Simulation summary

DFT (r2SCAN) predicts that the (010) face of monoclinic silver indium tungsten oxide (AgInW2O8) in P2/c (terminated by 4 O, with AgIn beneath) has a surface energy σ of 0.49 J/m².